{"compound": "Ru6Cu2IrCo6", "space_group": "Cm", "system": "-0.8% uniaxial strain along [001]", "method": "DFT (r2SCAN)", "remark": "not the ground state", "mean atomic volume [Å³ per atom]": 12.6}
{"compound": "GaB4NP4", "space_group": "R3m, No. 160", "method": "GFN1-xTB (tight binding)", "DOS near E_F (about ±0.2 eV) [states/eV per atom]": 0.096}
{"compound": "CoNi2CuSn4", "space_group": "P3m1, No. 156", "system": "+1.12% [0001]/[11-20] shear strain", "method": "hybrid DFT (HSE06)", "DOS near E_F (about ±0.2 eV) [states/eV per atom]": 0.418, "E_strain [meV atom⁻¹]": 0.513, "shear stress τ [GPa]": 0.843}
{"compound": "Ti8SiC3", "space_group": "R-3m, No. 166", "system": "-1.2% (10-10) biaxial strain", "method": "DFT (r2SCAN)", "DOS near E_F (about ±0.4 eV) [states/eV per atom]": 0.641, "E_strain [meV atom⁻¹]": 2.976, "⟨σ_∥⟩ (tension positive) [GPa]": -2.398}
{"compound": "Sc5Ag4Al", "space_group": "P4/mmm", "method": "MACE-MPA-0 (machine-learned potential)", "E_form [eV atom⁻¹]": -0.32}
{"compound": "CaMgSb", "space_group": "I4/mmm", "method": "DFT (PBEsol)", "E_form [eV atom⁻¹]": -0.76}
{"compound": "CaCuAuGeS4", "space_group": "C2", "method": "DFT (r2SCAN)", "remark": "doubtful: it relaxed to a cell whose proportions differ from the given one's by over 8%", "calculated lowest direct band-gap energy E_dir [eV]": 0.983}
{"compound": "AuAs3O8", "space_group": "C2/m", "method": "DFT (r2SCAN)", "remark": "doubtful", "hole eff. mass (directional harmonic avg.) [m_0]": 3.915}
{"compound": "Mg2Pt3Si", "space_group": "R-3m", "system": "on the lattice of Mg2Ni3Si", "method": "hybrid DFT (HSE06)", "calculated band gap [eV]": 0.00}
{"compound": "CB4Cl6O", "space_group": "R3m, No. 160", "method": "MACE-MPA-0+D3(BJ) (machine-learned potential)", "remark": "doubtful: it relaxed to a cell whose proportions differ from the given one's by over 8%; without LO-TO splitting", "highest Γ-point phonon frequency [cm⁻¹]": 2123}
{"compound": "Pt4CuZn3", "space_group": "I4/mmm", "method": "DFT (r2SCAN)", "DOS near E_F (about ±0.2 eV) [states/eV per atom]": 0.259}
{"compound": "BaCuPTe4", "space_group": "I-4, No. 82", "method": "LAK", "remark": "doubtful: it includes the strain energy of another functional's geometry", "E_form [eV atom⁻¹]": -0.48}
{"compound": "Fe8Au", "space_group": "Immm", "system": "spins alternating (001) planes", "method": "HSE03", "calculated band gap [eV]": 0.00}
{"compound": "SnMoSe4", "space_group": "Cm", "method": "DFT-LDA", "DOS near E_F (about ±0.2 eV) [states/eV per atom]": 0.392}
{"compound": "Hf4Mn", "space_group": "Ibam", "system": "+0.5% biaxial strain in the (001) plane", "method": "DFT (PBEsol)", "distance from Hf to its farthest first-shell neighbor [angstrom]": 3.471, "out-of-plane strain ε_⊥ for the (001) orientation [%]": -0.605}
{"compound": "Sr5BiPO2", "space_group": "Cm, No. 8", "method": "mBEEF", "E_form [eV atom⁻¹]": -1.88}
{"compound": "Ni9PdSn2", "space_group": "P4/mmm, No. 123", "method": "MACE-MPA-0 (machine-learned potential)", "mean atomic volume [Å³ per atom]": 12.7}
{"compound": "AgBiSiSe4", "space_group": "I-4", "method": "DFT (PBEsol)", "lowest Γ-point phonon frequency excluding acoustic modes (imaginary reported as negative) [cm⁻¹]": 31.79}
{"compound": "IrAsO2F6", "space_group": "Cmmm", "method": "rev-vdW-DF2", "largest local magnetic moment (spin contribution) [μ_B]": 1.191}
{"compound": "Hf2GeSiO8", "space_group": "I-4, No. 82", "system": "+0.5% (001) biaxial strain", "method": "SCAN", "conduction-band effective mass [m_0]": 1.40}
{"compound": "Ba3Ti2O3S4", "space_group": "P63", "method": "DFT (r2SCAN)", "mean atomic volume [Å³ per atom]": 23.0}
{"compound": "Y2S3 (yttrium sulfide)", "space_group": "Fddd, No. 70", "system": "-1% (001) biaxial strain", "method": "hybrid DFT (HSE06)", "calculated lowest direct band-gap energy E_dir [eV]": 2.722, "experiment": "unstrained Y2S3 (monoclinic, P21/m): band gap = 2.58 eV"}
{"compound": "RhSn4", "space_group": "P3121, No. 152", "system": "ε_biax = +2% in the (11-20) plane, all other strains zero", "method": "DFT (PBEsol)", "DOS near E_F (about ±0.4 eV) [states/eV per atom]": 0.354, "E_strain [meV atom⁻¹]": 10.61, "⟨σ_∥⟩ (tension positive) [GPa]": 3.539}
{"compound": "U2TlSe6", "space_group": "Immm, No. 71", "system": "+3.6% (001) biaxial strain", "method": "DFT (PBEsol)", "DOS near E_F (about ±0.2 eV) [states/eV per atom]": 1.616, "spin polarization around the Fermi energy [%]": 92.21, "largest local magnetic moment (spin contribution) [μ_B]": 1.724, "E_strain [meV atom⁻¹]": 23.59, "⟨σ_∥⟩ (tension positive) [GPa]": 3.772}